formula	space group	method	main component Vzz of the EFG tensor at Nb [×10²¹ V/m²]	η of the EFG at Nb	Nb quadrupolar coupling constant CQ (absolute value) [MHz]	highest nuclear quadrupole resonance frequency of niobium [MHz]	main component Vzz of the EFG tensor at F [×10²¹ V/m²]	η of the EFG at F
Ba5NbN4F2	Amm2	DFT-r2SCAN	0.30	0.71	2.30	0.367	-1.55	0.37